According to MACE-MPA-0 (machine-learned potential), GeSi3 [C2, monoclinic] (biaxial ε∥ = -3%, (001) plane) has a lowest zone-center optical phonon frequency (negative if imaginary) of 82.21 cm⁻¹.
At the SevenNet-0 (machine-learned potential) level, InVLi2O4 [P2/m, monoclinic] shows a lowest zone-center optical phonon frequency (negative if imaginary) of 69.00 cm⁻¹.